Calculated properties

Within WC, the (110) surface of Nb2CrRu (P4/mmm) (6.6 Å film) (remark: doubtful: it includes the strain energy of another functional's geometry) is found to have an E_surf of 2.98 J/m².
Within MVS, the (11-20) surface of Ti3CoS6 (R-3) (11.5 Å film) is found to have a DOS within ~0.2 eV of EF of 0.516 states/eV per atom.
Within PBEsol+D3(BJ), the (001) facet of As₂Be (P2₁/c) (d_slab = 11.0 Å) is found to have an electron affinity (EA) of 4.67 eV.
Within HSE06, Ni3Pd3C2 (C2) is found to have a formation energy per atom of 0.14 eV/atom.
Within SevenNet-0 (machine-learned potential), the (101) facet of Ge₄Ni (P4/nbm) (d_slab = 3.8 Å) is found to have an E_surf of 0.44 J/m².
The (001) surface of In3Te (Pnma) (16.1 Å film) was studied in PBEsol, where its average nearest-neighbor distance equals 3.032 Å, its slab thickness between the outermost nuclei equals 14.65 Å and its shortest interatomic contact equals 2.958 Å.
A neutral vacancy on the Pb sublattice in K₂PbSeTe (P2₁/m) (supercell of 40 atoms) was studied in HSE06 (remark: doubtful), where its net magnetic moment of the simulation cell (spin only) equals 2 Bohr magnetons.
Nb incorporated on the Au sublattice (next to 10 Au and 2 Sn) in zeta′-Au₅Sn (sublattice concentration 1/20) was studied in vdW-DF-cx (remark: doubtful: it includes the strain energy of another functional's geometry), where its substitution energy equals 0.27 eV.
The (010) surface of GaAl4P4As (Cm) (5.8 Å film) was studied in PBEsol, where its electron affinity (EA) equals 5.20 eV.
The (100) facet of FeNb₂ (I4/mcm) (d_slab = 6.0 Å) was studied in r²SCAN, where its average nearest-neighbor distance equals 2.518 Å, its slab thickness between the outermost nuclei equals 4.300 Å and its shortest interatomic contact equals 2.513 Å.
Within SOGGA11, As₂BaP (C2/m) is found to have a formation energy per atom of -0.60 eV/atom.
The (100) facet of CoHf₂Sn (P2₁/m) (d_slab = 10.9 Å) was studied in HSEsol, where its vacuum work function equals 4.39 eV.